First-principles data

Sn<sub>3</sub>Ge<sub>3</sub>Si [P1, No. 1], neutral antisite Ge on the Sn sublattice (site 1 of 6), 42-atom cell by r²SCAN (remark: doubtful) -> near-Fermi-level density of states (DOS, window half-width ≈ 0.4 eV) 0.069 states/eV per atom